Calculated properties

Task: estimate the DFT (PBEsol) result for LaPd2Ga3 in P6/mmm, #191.
Answer: electronic density of states near the Fermi level (within about 0.2 eV) 0.405 states/eV per atom

Task: estimate the DFT (PBEsol) result for In2GeSiO7 in Cm, #8.
Answer: lattice parameter along the a axis 6.578 angstrom, lattice constant b 8.745 angstrom, c 4.841 angstrom, crystallographic density D_x 5.392 g/cm3, mean nearest-neighbor separation 1.761 angstrom and β (conventional cell) 102.0 deg

Q: What does PET-OMat-S (machine-learned potential) give for InBNP in P3m1, #156 (under an applied pressure of 4 GPa)?
A: The lowest q = 0 optical phonon frequency ν_opt (minus sign if imaginary) is 123.0 cm^-1.

Q: What does MACE-MPA-0 (machine-learned potential) give for LaTaCoAu in Amm2, #38?
A: The bulk modulus B is 86 GPa.

Task: estimate the DFT (PBE) result for BaCaTi2O6 in P-6m2, #187.
Answer: atomic volume 14.1 Å³ per atom

Task: estimate the SevenNet-0 (machine-learned potential) result for Sr2Ca2As2O in Imm2, #44.
Answer: bulk modulus B 43 GPa

Task: estimate the r2SCAN+D3(BJ) result for Mo4SSe7 in P3m1 (+1% biaxial strain in the (0001) plane).
Answer: theoretical minimum direct band gap 0.904 eV

Task: estimate the PBEsol+D3 result for K4CuP2 in R-3m, #166 (in the unit cell of K4CdP2).
Answer: electronic density of states near the Fermi level (within about 0.2 eV) 0.555 states/eV per atom, spin polarization ratio near the Fermi energy -46.81 % and largest atomic spin magnetic moment 0.156 Bohr magnetons

Task: estimate the HSE06 hybrid DFT result for phenacite-type trigermanium tetranitride.
Answer: theoretical minimum direct band gap 3.724 eV

Task: estimate the PBE+D3(BJ) result for NbPt3S6Se2 in P2/m, #10 (biaxial ε_∥ = -1%, (100) plane).
Answer: mean in-plane normal stress in the tension-positive convention -1.342 GPa

Task: estimate the PW91 result for m-hafnium(IV) oxide.
Answer: theoretical energy band gap 4.09 eV
Experimentally, it has a band gap of 6.0 eV (monoclinic, approximate).

Task: estimate the PBE+D3(BJ) result for WMo3S8 in P-6m2, #187.
Answer: atomic volume 17.3 Å³ per atom